Simulation summary

SrCoF6 (space group R-3m) by r2SCAN+U → volume 12.2 Å³ per atom
YScSe3 (space group Pnma) by r²SCAN → formation energy -2.06 eV per atom
Na2ThF6 (space group P321) by r²SCAN → magnetic moment 0.00 μB per atom
Ba8SrB6N12 (space group Pm-3m) by r²SCAN → shear modulus 29 GPa, Young's modulus 76 GPa